Computed values

Q: What does GW (G₀W₀@r2SCAN) give for monoclinic auric chloride (AuCl$_3$) (space group P2$_1$/c, no. 14) ((001) plane strained biaxially by -0.5%)?
A: The theoretical smallest direct gap is 3.682 eV.

Q: What does PBEsol+SOC give for tetragonal CoFe$_2$Zn (space group P4mm, no. 99)?
A: The net moment is 1.5 μB per atom.

Task: estimate the WC result for NiCuAl4 (space group C2/m).
Answer: density of states within about 0.2 eV of the Fermi level 0.410 states/eV per atom

Q: What does DFT-r2SCAN give for monoclinic MnOsSi$_2$ (space group P2$_1$, no. 4) (at 3 GPa)?
A: The density of states within about 0.2 eV of the Fermi level is 0.591 states/eV per atom, the spin polarisation near the Fermi level is 9.19 % and the largest spin moment on one atom is 2.266 μB.

Q: What does DFT-PBEsol give for monoclinic ordered Cu$_2$ZnSn$_{0.5}$Ge$_{0.5}$Se$_4$ (space group C2, no. 5)?
A: The theoretical band gap is 0.0 eV.

Task: estimate the MACE-MPA-0 (machine-learned potential) result for MgCdZn2Se4 (space group I-42m).
Answer: shear modulus (Hill average) 19.14 GPa, Young's modulus (Hill average) 50.70 GPa, elastic constant C11 60.98 GPa, elastic constant C12 40.36 GPa, elastic constant C13 41.40 GPa and elastic constant C33 66.03 GPa

Task: estimate the DFT-r2SCAN result for rhombohedral Ag$_2$ZrWO$_6$ (space group R3, no. 146).
Answer: energy of formation -2.1 eV per atom

Task: estimate the r2SCAN+SOC result for HfTi2Zn2Al2 (space group P2/m).
Answer: density of states within about 0.4 eV of the Fermi level 0.673 states/eV per atom

Q: What does M05-2X give for CsNbI5Cl (space group P1) (on the lattice of RbNbI5Cl)?
A: The theoretical smallest direct gap is 3.827 eV.

Q: What does GLLB-SC give for hexagonal disodium peroxide (NaO) (space group P6$_3$/mmc, no. 194)?
A: The mean electron mass is 0.97 electron masses.

Q: What does DFT-PBEsol give for monoclinic CoAsO$_4$ (space group C2/m, no. 12) (remark: doubtful: it includes the strain energy of another functional's geometry)?
A: The energy relative to the P2/m structure is -0.33 meV/atom.

Task: estimate the DFT-r2SCAN result for rhombohedral Ti$_2$HfVN$_4$ (space group R3m, no. 160) ((0001) plane strained biaxially by +3%).
Answer: volume 10 Å³ per atom

Task: estimate the PBEsol+SOC result for orthorhombic MnAl$_2$Ge (space group Cmcm, no. 63) (antiferromagnetic order between adjacent (100) planes).
Answer: largest spin moment on one atom 0.970 μB, largest orbital moment on one atom, in size 0.017 μB and energy relative to the ferromagnetic start -14.32 meV per Mn atom

Q: What does DFT-PBEsol give for tetragonal Dy$_2$Pt$_5$Si$_2$ (space group P4/mmm, no. 123) (remark: doubtful)?
A: The density of states within about 0.2 eV of the Fermi level is 1.886 states/eV per atom.

Q: What does PBEsol+SOC give for rhombohedral CsPrS$_2$ (space group R-3m, no. 166) (at 1 GPa)?
A: The theoretical band gap is 0.0 eV.

Q: What does DFT-HSE06 give for tetragonal LuSbO$_4$ (space group I4$_1$/amd, no. 141) (lattice parameters set to LuVO$_4$ values)?
A: The shear modulus (Hill average) is 55.85 GPa, the Young's modulus (Hill average) is 154.1 GPa, the elastic constant C11 is 338.6 GPa, the elastic constant C12 is 101.0 GPa, the elastic constant C13 is 159.8 GPa and the elastic constant C33 is 448.0 GPa.

Task: estimate the mBEEF result for tetragonal LiY$_2$Cu$_2$ (space group P4/mbm, no. 127) (remark: doubtful).
Answer: density of states within about 0.2 eV of the Fermi level 0.843 states/eV per atom

Q: What does DFT-PBEsol give for tetragonal CrIrPd$_6$ (space group P4/mmm, no. 123) (remark: doubtful)?
A: The elastic constant C13 is 176.5 GPa, the elastic constant C33 is 274.4 GPa, the elastic constant C44 is 113.6 GPa, the largest spin moment on one atom is 2.950 μB, the Poisson's ratio (Hill average) is 0.329 and the longitudinal speed of sound in a polycrystal is 5.023 km/s.

Task: estimate the r2SCAN+rVV10 result for La3Se4 (space group R-3m).
Answer: density of states within about 0.2 eV of the Fermi level 0.320 states/eV per atom, shear modulus (Hill average) 13.54 GPa, Young's modulus (Hill average) 35.76 GPa, elastic constant C11 76.63 GPa, elastic constant C12 26.35 GPa and elastic constant C13 19.27 GPa

Task: estimate the DFT-PBEsol result for L12 TiPt3 (space group Pm-3m) (remark: doubtful).
Answer: density of states within about 0.2 eV of the Fermi level 0.443 states/eV per atom and mean Fermi velocity 2.440 10⁵ m/s

Task: estimate the DFT-HSE06 result for Zn2CrS4 (space group Aem2).
Answer: net moment 0.3 μB per atom

Q: What does HSE06+D3(BJ) give for orthorhombic SiH$_3$BrClF (space group Pnma, no. 62)?
A: The theoretical smallest direct gap is 3.743 eV.

Task: estimate the DFT-r2SCAN result for rhombohedral Ba$_2$TlSbO$_6$ (space group R-3, no. 148).
Answer: volume 15 Å³ per atom

Task: estimate the HSE06+D3(BJ) result for trigonal SnZnSe$_2$ (space group P3m1, no. 156) (at 6 GPa).
Answer: theoretical smallest direct gap 0.753 eV

Q: What does rVV10 give for triclinic C$_6$Br$_4$F$_8$N$_2$O$_6$ (space group P-1, no. 2) (remark: without LO-TO splitting)?
A: The top optical phonon is 1786 cm⁻¹.

Q: What does DFT-PBEsol give for tetragonal Ag$_3$TlGa$_2$S$_6$ (space group I-4, no. 82)?
A: The hole mass (harmonic mean over directions) is 0.187 m_e, the shear modulus (Hill average) is 18.97 GPa, the Young's modulus (Hill average) is 51.96 GPa, the elastic constant C11 is 83.19 GPa and the elastic constant C12 is 59.68 GPa.

Q: What does DSH give for monoclinic FeNb$_2$S$_6$ (space group Cm, no. 8) (-0.8% axial strain in the [010] direction)?
A: The theoretical smallest direct gap is 2.010 eV.

Task: estimate the rVV10 result for ZrSnSSe3 (space group Cm) (+1.6% biaxial strain in the (100) plane, other dimensions held).
Answer: density of states within about 0.2 eV of the Fermi level 0.296 states/eV per atom, energy relative to the unstrained cell 4.606 meV/atom and mean in-plane stress, positive in tension 1.690 GPa

Task: estimate the DFT-PBEsol result for rhombohedral CrTi$_2$MoN$_4$ (space group R3m, no. 160).
Answer: density 6.737 g/cm³, mean distance to the nearest neighbour 2.075 Å, lattice constant a 2.958 Å, lattice constant c 29.24 Å and mean distance from the Mo site to its 6 nearest neighbours 2.157 Å

Q: What does DFT-r2SCAN give for trigonal NiAgPd$_2$Au$_2$ (space group P3m1, no. 156) (lattice parameters set to NiAgPd$_2$In$_2$ values)?
A: The density of states within about 0.2 eV of the Fermi level is 0.474 states/eV per atom, the spin polarisation near the Fermi level is -49.62 % and the largest spin moment on one atom is 0.972 μB.

Q: What does HSE12s give for monoclinic Pd$_3$Au$_2$Ga$_2$ (space group C2/m, no. 12) (-1% axial strain in the [001] direction) (remark: doubtful: the cells may differ in a second way, such as a distortion that only some of them made, so their differences needn't come from the stated change)?
A: The volume is 16 Å³ per atom.

Q: What does MGGAC give for Y2SiWO8 (space group I-4) (remark: doubtful)?
A: The hole mass (harmonic mean over directions) is 4.184 m_e.